Computed values

[r²SCAN molecular dynamics] initially bare amorphous HfO2, then modified (O replaced by 2 F: 7.5 per nm²), recoil ejection of HfF from the surface, kick along the outward normal to the group HfF as a whole, which has 6 Hf-F bonds to the surface and whose Hf lies 1.82 Å below the highest atom, 1.19 nm² cell at 0 K, one trajectory after a recoil of 8.571 eV, the departing fragment being the kicked atoms with any ligands that hung on them, less any that have broken away (remark: may be off, as the trajectory didn't conserve energy well; a learned potential made the glass): greatest force pulling the departing fragment back = 6.32 eV/Å, rise of the departing fragment at the greatest force = 1.05 Å
[r²SCAN molecular dynamics] α-Al2O3(0001) slab with O exchanged for 2 Cl at a density of 5.1 per nm², starting from the clean surface, recoil ejection of AlCl2 from the surface, single-trajectory MD, 4.294 eV recoil of the whole AlCl2 group along the outward surface normal, 2 Al-Cl bonds to the surface, Al 1.59 Å below the highest atom, 1.37 nm² cell, 0 K, departing fragment including ligands taken along by the kicked atoms and excluding any that broke off (remark: may be off, as the trajectory didn't conserve energy well): greatest force pulling the departing fragment back = 3.22 eV/Å, rise of the departing fragment at the greatest force = 1.20 Å